{"compound": "VPtGa(100) slab", "space_group": "I4mm", "system": "thickness t = 9.7 Å", "method": "DFT (r2SCAN)", "surface energy σ [J/m2]": 2.06}
{"compound": "LuPo", "space_group": "Fm-3m", "system": "zirconium incorporated on the lutetium sublattice (Zr_{Lu}), on 1 of 16 sublattice sites", "method": "vdW-DF2", "mean density of states in a window of roughly ±0.4 eV centred on E_F [states/eV per atom]": 0.801}
{"compound": "CoAl", "space_group": "P3m1", "method": "DFT (r2SCAN)", "unit-cell parameter a [Å]": 2.685, "lattice parameter c [Å]": 12.12, "mass density [g/cm^3]": 5.655, "mean nearest-neighbour (NN) spacing [Å]": 2.466, "minimum nearest-neighbour distance [Å]": 2.441, "expt.": "Co0.4989Al0.4989 (alloy, B2, Pm-3m): density = 6000 kg/m³ (polycrystal)"}
{"compound": "Cs2Br2ClF3", "space_group": "P3m1", "method": "hybrid DFT (HSE06)", "calculated VBM–CBM gap [eV]": 4.41}